Simulation summary

Crystal & Symmetry & Functional & Result \\
\hline
Cu$_{3}$Pt$_{7}$ & C2/m & DFT (r2SCAN) & density of states at the Fermi level with spin-orbit coupling 0.77 per eV per atom; cohesive energy with SOC 4.89 eV/atom \\
Au$_{2}$Sc$_{7}$Te$_{2}$ & Imm2 & DFT (r2SCAN) & density of states at the Fermi level with spin-orbit coupling 0.80 per eV per atom \\
Pt$_{2}$YbSi & Pnma & DFT (r2SCAN) & density of states at the Fermi level with spin-orbit coupling 1.53 per eV per atom \\
Sr2Pd3AuAl4 & P-4m2 & DFT (r2SCAN) & density of states at the Fermi level with spin-orbit coupling 0.51 per eV per atom \\
VFe2Ir5 & Fmm2 & DFT (r2SCAN) & density of states at the Fermi level with spin-orbit coupling 0.70 per eV per atom; cohesive energy with SOC 6.00 eV/atom \\
Pt$_{9}$Ti$_{2}$Mg & P4/mmm & DFT (r2SCAN) & density of states at the Fermi level with spin-orbit coupling 0.59 per eV per atom; cohesive energy with SOC 5.62 eV/atom \\
AuBaGe$_{2}$ & Cmcm & DFT (r2SCAN) & density of states at the Fermi level with spin-orbit coupling 0.26 per eV per atom \\
MnPt8 & I4/mmm & DFT (r2SCAN) & density of states at the Fermi level with spin-orbit coupling 1.02 per eV per atom; cohesive energy with SOC 5.17 eV/atom \\
Au$_{4}$BaGe$_{12}$ & Im$\bar{3}$ & DFT (r2SCAN) & density of states at the Fermi level with spin-orbit coupling 0.26 per eV per atom \\
Al$_{4}$PtB & I4$_{1}$/amd & DFT (r2SCAN) & density of states at the Fermi level with spin-orbit coupling 0.29 per eV per atom; cohesive energy with SOC 4.77 eV/atom \\
AlInAu$_{2}$Sr & P4/nmm & DFT (r2SCAN) & density of states at the Fermi level with spin-orbit coupling 0.42 per eV per atom \\
InZn$_{6}$Au$_{12}$ & R$\bar{3}$ & DFT (r2SCAN) & density of states at the Fermi level with spin-orbit coupling 0.26 per eV per atom \\
PuSi (plutonium monosilicide) & Pnma & DFT (r2SCAN) & density of states at the Fermi level with spin-orbit coupling 0.75 per eV per atom \\
Ba3Rh4Sn4 & I-43m & DFT (r2SCAN) & density of states at the Fermi level with spin-orbit coupling 0.51 per eV per atom \\
Ir$_{5}$RhTi$_{2}$ & Amm2 & DFT (r2SCAN) & density of states at the Fermi level with spin-orbit coupling 0.80 per eV per atom; cohesive energy with SOC 6.53 eV/atom \\
Sn$_{2}$Au$_{15}$Sr$_{2}$ & R$\bar{3}$m & DFT (r2SCAN) & density of states at the Fermi level with spin-orbit coupling 0.31 per eV per atom \\
Ir$_{6}$CaGe$_{3}$Si & P$\bar{6}$m2 & DFT (r2SCAN) & density of states at the Fermi level with spin-orbit coupling 0.32 per eV per atom \\
Tl3Cu2CdF9 & P-3m1 & DFT (r2SCAN) & density of states at the Fermi level with spin-orbit coupling 0.12 per eV per atom \\
NbPt9Sn2 & P4/mmm & DFT (r2SCAN) & density of states at the Fermi level with spin-orbit coupling 0.40 per eV per atom \\
TaLaSi$_{3}$ & P6$_{3}$/mmc & DFT (r2SCAN) & density of states at the Fermi level with spin-orbit coupling 0.47 per eV per atom; cohesive energy with SOC 5.70 eV/atom \\
Sc$_{6}$SbAs$_{2}$P$_{3}$ & C2/m & DFT (r2SCAN) & density of states at the Fermi level with spin-orbit coupling 0.13 per eV per atom \\
BiCu$_{4}$Mg & F$\bar{4}$3m & DFT (r2SCAN) & density of states at the Fermi level with spin-orbit coupling 0.29 per eV per atom \\
CuAu2Zn & I-4m2 & DFT (r2SCAN) & density of states at the Fermi level with spin-orbit coupling 0.29 per eV per atom \\
AuMn$_{2}$Se$_{4}$ & C2/m & DFT (r2SCAN) & density of states at the Fermi level with spin-orbit coupling 0.29 per eV per atom \\